Calculated properties

At the PBEsol level, La4Sc (space group R-3m, #166) shows a volume of 31.6 Å³/atom.
According to N12, Pt7Au (space group Fm-3m, #225) has a volume of 15.4 Å³/atom.
According to PBEsol, Mg2SnSiAs4 (space group I-4) has a volume of 25.4 Å³/atom.
At the PBEsol level, In4P3Sb (space group R3m, #160) shows a volume of 27.5 Å³/atom.
According to HSE06, Ga2BAlN3Sb (space group Pm) has a volume of 12.9 Å³/atom.
According to r2SCAN, CsGaAsH (space group P3m1, #156) has a volume of 24.6 Å³/atom.
At the r2SCAN level, Ti3MoCuNi (space group I4/mmm, #139) (-1% (110) biaxial strain) shows a volume of 14.4 Å³/atom.
At the MS-B86bl level, Sb2Ga2PAs3 (space group Pmm2, #25) shows a volume of 27.4 Å³/atom.
According to LAK, CdSnTeO6 (space group P312) has a volume of 13.2 Å³/atom.
According to PBEsol, InGa2N3 (space group I-4m2, #119) (+1.5% uniaxial deformation along [001]) has a volume of 12.7 Å³/atom.
At the r2SCAN level, SrAgZn2Ga (space group Imm2) shows a volume of 21.0 Å³/atom.
According to r2SCAN, SrPbAlTaO6 (space group F-43m, #216) has a volume of 12.0 Å³/atom.